We ran PET-OMat-S (machine-learned potential) on the (10-10) surface of LaAg2Zn (R-3m) (7.9 Å film) (remark: doubtful: the cells may differ in a second way, such as a distortion that only some of them made, so their differences needn't come from the stated change) and found that its specific surface energy is 0.6 J/m². We ran PET-OMat-S (machine-learned potential) on an Al_{Ni}⁰ center in Rh3NiAl4 (P4/mmm) (32-atom cell, chemical potentials of the pure elements) and found that its E_f is 1.7 eV. We ran LDA on the (11-20) surface of ScPbIO6 (P312) (10.7 Å film) and found that its electron affinity is 5.2 eV. When Mg2Al3InTe8 (Pm) is calculated with PBEsol, the electron effective mass m* is 0.18 m₀. When Mo6PtAl (P-4m2) is calculated with r²SCAN, the lattice parameter a is 4.966 Å and the cell length c is 9.948 Å. When Al2InSi3C3N3 (P31m) is calculated with r²SCAN, the bulk modulus is 204 GPa. We ran HSE06 on the (110) surface of HgSb2 (I41/amd) (8.2 Å film) and found that its calculated minimum direct band gap is 0.886 eV. When Ga substituting for Zn (site 2 of 4) in Hg2Zn2S3Te (Pm) (1 in 8) is calculated with r²SCAN, the calculated E_gap (HOMO-LUMO) is 0.000 eV. When MnHgC4N4S4 (P1) is calculated with MGGAC, the largest single-site spin moment (m_max) is 4.442 μB. When Ba3MoO6 (C2/m) is calculated with r2SCAN+D3(BJ), the directionally averaged hole effective mass (harmonic mean) is 1.832 m₀. When P substituting for Se in zinc-blende HgSe (F-43m) (1 in 27) is calculated with LDA, the substitution energy E_sub is 1.0 eV. We ran PBEsol+U on γ-MnSe (remark: not the ground state) and found that its largest single-site spin moment (m_max) is 4.595 μB. We ran HSE06 on a (001)-oriented Cr2Rh3 surface (I4/mmm) (d_slab = 9.1 Å) (remark: doubtful: it includes the strain energy of another functional's geometry) and found that its specific surface energy is 2.0 J/m². When a (101)-oriented Sc3CoCu2 surface (P4/mmm) (d_slab = 9.0 Å) is calculated with MS-B86bl, the magnetic moment is 0.1 Bohr magnetons per atom. When a (11-20)-oriented MgZrO3 surface (R-3) (d_slab = 8.0 Å) is calculated with HISS, the electron affinity is 2.2 eV. We ran HSE03 on the (11-20) surface of CsLiTeCl6 (P312) (9.9 Å film) and found that its electron affinity is 4.7 eV. We ran MS1 on the (11-20) surface of La2NiCuGe2 (P-6m2) (8.3 Å film) and found that its workfunction is 3.6 eV. When a Cd_{W} center in scheelite-type BaWO4 (1 out of 8) is calculated with BLYP, the total spin magnetic moment of the cell is 4 μB and the largest single-site spin moment (m_max) is 0.879 μB. When the (110) surface of BaCa3Ge2 (Pmc21) (4.3 Å film) is calculated with rev-vdW-DF2, the calculated E_gap is 0.0 eV. When Ba2IrO3 (Immm) is calculated with HSE06, the near-Fermi-level density of states (DOS, window half-width ≈ 0.2 eV) is 0.225 states/eV per atom. When a Si_{As} center (site 2 of 2) in Cs2As3 (Fmmm) (1 out of 18) is calculated with HSE06, the lattice parameter a is 9.876 Å, the unit cell dimension b is 10.47 Å, the cell length c is 15.95 Å, the ⟨d⟩ from the doped site to its 2 NNs is 2.303 Å and the ΔV/V (per-atom volumes) is 0.198 %. When Ca3RuO6 (R-3) is calculated with r²SCAN, the largest single-site spin moment (m_max) is 1.306 μB. We ran HSE06 on MgTl2SiTe3Se (Cm) and found that its G_Hill is 10.84 GPa, its E_VRH is 27.10 GPa, its ΔE_mix vs. I-42m MgTl2SiTe4 and I-42m MgTl2SiSe4 is 2.650 meV atom⁻¹, its VRH Poisson's ratio is 0.250, its longitudinal sound speed in the polycrystalline material is 2.311 km/s and its polycrystalline transverse sound velocity is 1.334 km/s. We ran HSE06 on a Ga_{Al}⁰ center in ScGa3Al2N6 (P-4m2) (supercell of 48 atoms) and found that its calculated widest band gap in the vicinity of the Fermi level is 3.597 eV and its calculated E_gap (HOMO-LUMO) is 3.597 eV.